Simulation summary

| crystal | case | theory | result |
|---|---|---|---|
| gaseous Si(SiCl3)⁺ | singlet, rearranged, cation of: (trichlorosilyl)silicon | ωB97X-D3(BJ) | Hirshfeld charge at the Si center 0.46 e |
| gaseous Si(SiH3)Cl2⁻ | singlet, anion of: dichloro(silyl)silicon | ωB97X-D3(BJ) | Hirshfeld charge at the Si center -0.14 e; q_Hirshfeld(SiH3) -0.27 e; Hirshfeld charge on each Cl atom -0.29 e |
| gaseous Si(SiCl3) | name: (trichlorosilyl)silicon | ωB97X-D3(BJ) | Hirshfeld charge at the Si center 0.03 e; Hirshfeld charge on the trichlorosilyl ligand -0.03 e; Hirshfeld spin population on the central Si atom 0.80; Hirshfeld spin population on the trichlorosilyl ligand 0.20 |
| gaseous Si(SiH3)Cl3⁺ | doublet, cation of: trichloro(silyl)silane | ωB97X-D3(BJ) | Hirshfeld charge at the Si center 0.39 e; q_Hirshfeld(SiH3) 0.43 e; Hirshfeld charge on each Cl atom 0.06 e; Hirshfeld spin population on the central Si atom 0.26; Hirshfeld spin population on the SiH₃ ligand 0.45; Hirshfeld spin population per Cl atom 0.10 |
| gaseous (SiH3)2O | name: disiloxane | ωB97X-D3(BJ) | Hirshfeld charge at the Si center 0.40 e; Hirshfeld charge on each terminal H atom bonded to the central Si -0.08 e; Hirshfeld charge on the siloxo ligand -0.18 e |
| gaseous Si3H8⁺ | doublet, cation of: trisilane | ωB97X-D3(BJ) | Hirshfeld charge at the Si center 0.35 e; Hirshfeld charge on each terminal H atom bonded to the central Si -0.01 e; Hirshfeld charge on each silyl ligand 0.33 e; Hirshfeld spin population on the central Si atom 0.42; Hirshfeld spin population per terminal H on the central Si 0.01; Hirshfeld spin population on each silyl ligand 0.28 |
| gaseous SiCl(OSiH3) | name: chloro(siloxo)silicon | ωB97X-D3(BJ) | Hirshfeld charge at the Si center 0.33 e; Hirshfeld partial charge on chlorine -0.15 e; Hirshfeld charge on the siloxo ligand -0.17 e |
| gaseous SiMe2(OSiMe3)⁻ | singlet, anion of: dimethyl(trimethylsiloxo)silicon | ωB97X-D3(BJ) | Hirshfeld charge at the Si center -0.05 e; charge per CH3 ligand (Hirshfeld) -0.26 e; Hirshfeld charge on the trimethylsiloxo ligand -0.43 e |
| gaseous Si(SiCl3)Cl2⁻ | singlet, anion of: dichloro(trichlorosilyl)silicon | ωB97X-D3(BJ) | Hirshfeld charge at the Si center -0.10 e; Hirshfeld charge on the trichlorosilyl ligand -0.38 e; Hirshfeld charge on each terminal Cl atom bonded to the central Si -0.26 e |
| gaseous Si(NHSiMe3)⁺ | singlet, cation of: (trimethylsilylamido)silicon | ωB97X-D3(BJ) | Hirshfeld charge at the Si center 0.63 e; Hirshfeld charge on the trimethylsilylamido ligand 0.37 e |
| gaseous SiCl2(OSiMe3)⁻ | singlet, anion of: dichloro(trimethylsiloxo)silicon | ωB97X-D3(BJ) | Hirshfeld charge at the Si center 0.03 e; minimum Hirshfeld atomic charge q(Cl) -0.32 e; highest q_Hirshfeld among the Cl atoms -0.31 e; Hirshfeld charge on the trimethylsiloxo ligand -0.40 e |
| gaseous Si(SiH3)F⁻ | doublet, anion of: fluoro(silyl)silicon | ωB97X-D3(BJ) | Hirshfeld charge at the Si center -0.33 e; q_Hirshfeld(SiH3) -0.37 e; Hirshfeld partial charge on fluorine -0.30 e; Hirshfeld spin population on the central Si atom 0.76; Hirshfeld spin population on the SiH₃ ligand 0.18; F Hirshfeld spin population 0.06 |
| gaseous SiH(SiH3)2⁻ | singlet, anion of: hydridobis(silyl)silicon | ωB97X-D3(BJ) | Hirshfeld charge at the Si center -0.32 e; Hirshfeld net atomic charge of the lone H substituent at the central Si -0.12 e; Hirshfeld charge on each silyl ligand -0.28 e |
| gaseous Si(SiMe3)Cl2⁻ | singlet, anion of: dichloro(trimethylsilyl)silicon | ωB97X-D3(BJ) | Hirshfeld charge at the Si center -0.14 e; Hirshfeld charge on the trimethylsilyl ligand -0.27 e; Hirshfeld charge on each Cl atom -0.29 e |
| gaseous SiCl3(NSi2H6) | name: trichloro(disilylamino)silane | ωB97X-D3(BJ) | Hirshfeld charge at the Si center 0.39 e; minimum Hirshfeld atomic charge q(Cl) -0.09 e; highest q_Hirshfeld among the Cl atoms -0.07 e; Hirshfeld charge on the disilylamido ligand -0.14 e |
| gaseous Si(SiH3)3⁺ | singlet, cation of: tris(silyl)silicon | ωB97X-D3(BJ) | Hirshfeld charge at the Si center 0.34 e; Hirshfeld charge on each silyl ligand 0.22 e |